Compound; System; Theory; Remark; Result
perovskite cell of 8 SrTiO₃ units with 4 of its strontium atoms replaced by barium; one quasi-random cell, (110) film at -2% biaxial strain, space group Ama2; r2SCAN+rVV10; "not checked against measurements; for one orientation of the dopants"; "mean Sr–X distance (X = bonded atom) 2.737 Å; shortest nearest-neighbour bond length at Sr sites 2.679 Å; effective co-ordination number of strontium 11.8; maximum deviation of strontium from its ideal crystallographic position 0.10 Å; mean Ba–X distance (X = bonded atom) 2.788 Å; shortest nearest-neighbour bond length at Ba sites 2.733 Å"
perovskite SrTiO₃/CaTiO₃ (110) superlattice; 3 and 1 cation planes in turn, stress-free, space group Pnc2; r2SCAN+rVV10; not checked against measurements; "mean Sr–X distance (X = bonded atom) 2.702 Å; shortest nearest-neighbour bond length at Sr sites 2.503 Å; effective co-ordination number of strontium 10.8; maximum deviation of strontium from its ideal crystallographic position 0.13 Å; mean Ca–X distance (X = bonded atom) 2.547 Å; shortest nearest-neighbour bond length at Ca sites 2.385 Å"